r2SCAN meta-GGA gives the (010) facet of CsPbAs (R3m) (d_slab = 19.6 Å) an ionisation energy of 2.78 eV.

r2SCAN+SOC gives the (101) facet of Y2ScTe2 (P4/mbm) (d_slab = 12.4 Å) (remark: doubtful: it includes the strain energy of another functional's geometry) a surface formation energy of 0.86 J/m².

SCAN+rVV10 gives a neutral Ga-on-Rh antisite in LaRhGa3 (I4mm) (25-atom cell, from the pure elements) (remark: doubtful: it includes the strain energy of another functional's geometry) a formation energy E_f of 0.37 eV.

optPBE-vdW gives the point defect Bi_Te in Cu2CdGeSe3Te (Cm) (sublattice concentration 1/4) (remark: doubtful: it includes the strain energy of another functional's geometry) a ΔE_sub of 1.11 eV.